| Compound | Symmetry | System | Method | Electron affinity [eV] | lab value |
|---|---|---|---|---|---|
| cadmium sulfide | No. 136 | (001) slab, 10.4 Å thick film | DFT-HSE06 | 3.94 | CdS (P63mc): electron affinity 4.5 eV (n-type) |